Al₂SeS₂ (I4₁md, No. 109), (1 0 0)-oriented surface, outermost layer Al, subsurface a half-occupied layer of S and Al₂Se₂S₂, from the bulk band edges / HSE06 / ionization potential: 6.59 eV
YPS (Pnma, No. 62), (1 0 0)-oriented surface, outermost layer P, subsurface YS, from the bulk band edges / HSE06 / ionization potential: 4.65 eV
NaAlO2 (Pna21), (100) surface, ending in O over NaAl, from the bulk band edges / HSE06 / ionization potential: 7.15 eV
rock-salt AgCl (Fm-3m), (100) surface, ending in AgCl over AgCl, from the bulk band edges / r2SCAN / ionization potential: 5.70 eV [measured: AgCl (Fm-3m): ionisation energy 6 eV (photoemission threshold)]
MnNb₃O₆ (C2/m, No. 12), (1 1 -1)-oriented surface, outermost layer 2 O, subsurface O, from the bulk band edges / r2SCAN / ionization potential: 3.63 eV
Sr₂Ta₂O₇ (Cmc2₁, No. 36), (0 1 0)-oriented surface, outermost layer Sr, subsurface O, from the bulk band edges / HSE06 / ionization potential: 7.50 eV
Tl₄Ta₂S₁₁ (P-1, No. 2), (1 1 0)-oriented surface, outermost layer TlS₃, subsurface Tl, from the bulk band edges / HSE06 / ionization potential: 5.33 eV
Sr₇CaPt₂O₁₂ (R32, No. 155), (11-20)-oriented surface, outermost layer 2 Sr, subsurface 2 O, from the bulk band edges / r2SCAN / ionization potential: 3.42 eV
SrCa₃IrO₆ (C2, No. 5), (1 1 -1)-oriented surface, outermost layer Ca₂O, subsurface O, from the bulk band edges / HSE06 / ionization potential: 3.99 eV
Ge₇Si₂₅ (P1, No. 1), (0 0 1)-oriented surface, outermost layer Ge₃Si, subsurface GeSi₃, from the bulk band edges / r2SCAN / ionization potential: 4.88 eV
BaCuO₂ (Cmcm, No. 63), (0 1 0)-oriented surface, outermost layer Ba, subsurface 2 O, from the bulk band edges / r2SCAN / ionization potential: 2.77 eV
BaVO₂(SeO₃)F (Pbca, No. 61), (1 0 0)-oriented surface, outermost layer O, subsurface V, from the bulk band edges / HSE06 / ionization potential: 7.99 eV